Computed values

Q: What does r2SCAN+rVV10 give for monoclinic thallium calcium cerium selenide Tl2CaCeSe4 (space group P2/m, No. 10)?
A: The hole effective mass m_h* at 6° from the (001) normal is 0.38 mₑ, the hole mass along the b-axis is 0.87 mₑ and the effective hole mass along a direction 6° from the a axis is 1.6 mₑ.

Q: What does r2SCAN+rVV10 shifted to the HSE06 gap give for rhombohedral potassium palladium platinum selenide K2Pd3PtSe6 (space group R-3m, No. 166)?
A: The static refractive index n(0) is 3.07, the electronic part of the relative permittivity (ε_el) is 9.40, the refractive index at 589 nm is 4.44, the double refraction at long wavelengths is 0.610, the birefringence at a wavelength of 589 nm is 1.252 and the absorption threshold for vertical transitions at α = 1 μm⁻¹ is 1.90 eV.

Task: estimate the r²SCAN result for LiY6In5 (space group Cmmm).
Answer: number of 4d electrons per yttrium atom in filled states 2.1, barycentre of the filled part of the Y 4d band referenced to the Fermi energy -1.76 eV, number of 5s electrons per indium atom in filled states 1.2, barycentre of the filled part of the In 5s band referenced to the Fermi energy -5.85 eV, number of 5p electrons per indium atom in filled states 2.4 and barycentre of the filled part of the In 5p band referenced to the Fermi energy -1.97 eV

Q: What does r²SCAN give for tetragonal RuAuAl2 intermetallic (space group P4/mmm, No. 123)?
A: The mean atomic volume is 14.4 Å^3/atom.

Q: What does r2SCAN+rVV10 give for triclinic C7H5CuN5O3 (space group P-1, No. 2)?
A: The bulk modulus is 19 GPa.

Q: What does HSE give for rhombohedral sodium plutonium tantalum sulfide Na3Pu3TaS8 (space group R-3m, No. 166)?
A: The calculated minimum direct energy gap is 0.85 eV.

Task: estimate the r²SCAN result for monoclinic Y2Ru2Sn intermetallic (space group C2/c, No. 15).
Answer: ε_2^inter(0.5 eV) 39, ε_2^inter(0.75 eV) 39, ε_2^inter(1 eV) 34, ε_2^inter(1.25 eV) 29, ε_2^inter(1.5 eV) 28 and ε_2^inter(2 eV) 25

Task: estimate the r2SCAN+rVV10 result for rhombohedral cesium rubidium hydride Cs3Rb5H8 (space group R-3m, No. 166).
Answer: principal component of the electric field gradient at the cesium site -3.11 ×10²¹ V/m², (V_xx − V_yy)/V_zz at the Cs site 0.97, absolute value of the nuclear quadrupole coupling constant of cesium 0.258 MHz and highest nuclear quadrupole resonance frequency of cesium 0.050 MHz

Task: estimate the HSE result for MnV2SbO8 (space group Cmmm).
Answer: calculated band gap 1.87 eV

Task: estimate the r²SCAN result for SmPtGe2 (space group Immm).
Answer: mean interband ε″ (800–2500 nm) 23

Q: What does r²SCAN give for monoclinic Ag3Sn4 intermetallic (space group C2/m, No. 12)?
A: The density of states at the Fermi level is 0.41 per eV per atom.

Task: estimate the r²SCAN result for cubic MgMnNi4 intermetallic (space group F-43m, No. 216).
Answer: ε_2^inter(3 eV) 11 and ε_2^inter(5 eV) 5.6